Q: What does BEEF-vdW give for W substituting for Ta in TaNbInC [P-6m2] (1 in 8)?
A: The near-Fermi-level density of states (DOS, window half-width ≈ 0.4 eV) is 0.435 states/eV per atom.

Q: What does optB88-vdW give for Ge-site Cu (Cu_Ge) (next to 4 Ge, 1 Nb, 5 Si and 4 Ti) in Ti3NbGe5Si3 [P2, #3] (1 in 15)?
A: The near-Fermi-level density of states (DOS, window half-width ≈ 0.4 eV) is 0.396 states/eV per atom.

Task: estimate the GGA-PBEsol result for a neutral missing Sn atom (v_Sn) (site 2 of 2) in SnSi5 [P3m1, #156] (36-atom cell) (remark: doubtful: a label or description may not fit the structure that was computed).
Answer: near-Fermi-level density of states (DOS, window half-width ≈ 0.4 eV) 0.163 states/eV per atom

Task: estimate the r²SCAN result for Ca-site La (La_Ca) in Ca2Zn7Al [P-4m2, #115] (1 in 8).
Answer: near-Fermi-level density of states (DOS, window half-width ≈ 0.4 eV) 0.415 states/eV per atom

Q: What does r2SCAN+SOC give for neutral interstitial Zn (Zn_i) in Sc2Au2Zn3 [C2/m, #12] (28-atom cell)?
A: The near-Fermi-level density of states (DOS, window half-width ≈ 0.4 eV) is 0.452 states/eV per atom.

Q: What does HSE06 give for a neutral missing Nb atom (v_Nb) in TiNbSi4 [C2/m, #12] (36-atom cell)?
A: The near-Fermi-level density of states (DOS, window half-width ≈ 0.4 eV) is 0.242 states/eV per atom.

Q: What does r2SCAN+SOC give for Se-site S (S_Se) in Hf4SnC2Se [P-6m2, #187] (1 in 4)?
A: The near-Fermi-level density of states (DOS, window half-width ≈ 0.4 eV) is 0.281 states/eV per atom.

Q: What does OFR2 give for Ba2NiBiO6 [Fm-3m] (remark: doubtful)?
A: The near-Fermi-level density of states (DOS, window half-width ≈ 0.4 eV) is 0.409 states/eV per atom.

Task: estimate the LDA result for Co3Cu4Al7 [P4/mmm].
Answer: near-Fermi-level density of states (DOS, window half-width ≈ 0.4 eV) 0.389 states/eV per atom, spin polarization ratio near the Fermi energy -0.19 % and largest on-site spin moment 0.323 μB

Q: What does HSE06 give for SrCa2ZnN [P4/mmm, #123]?
A: The near-Fermi-level density of states (DOS, window half-width ≈ 0.4 eV) is 0.530 states/eV per atom.

Task: estimate the r²SCAN result for Cd substituting for Pd (15-fold site) in CaPd12 [P6/mmm] (2.78% Cd).
Answer: near-Fermi-level density of states (DOS, window half-width ≈ 0.4 eV) 1.253 states/eV per atom

Q: What does r²SCAN give for a neutral He interstitial in Hf2FeSi2 [C2/m] (30-atom cell)?
A: The near-Fermi-level density of states (DOS, window half-width ≈ 0.4 eV) is 0.489 states/eV per atom.

Task: estimate the HSE06 result for O-site C (C_O) (next to 5 Hf and 1 Zr) in Hf3ZrO [P1, #1] (1 in 6).
Answer: near-Fermi-level density of states (DOS, window half-width ≈ 0.4 eV) 0.407 states/eV per atom

Task: estimate the GGA-PBEsol result for a neutral Al-on-Mg antisite in CaMgAl4 [F-43m] (48-atom cell) (remark: doubtful).
Answer: near-Fermi-level density of states (DOS, window half-width ≈ 0.4 eV) 0.557 states/eV per atom

Task: estimate the GGA-PBEsol result for Sb-site Bi (Bi_Sb) in Sr2Au2Sb [Immm, #71] (25% Bi).
Answer: near-Fermi-level density of states (DOS, window half-width ≈ 0.4 eV) 0.467 states/eV per atom

Q: What does BEEF-vdW give for Sc4C2SSe [Amm2]?
A: The near-Fermi-level density of states (DOS, window half-width ≈ 0.4 eV) is 0.101 states/eV per atom.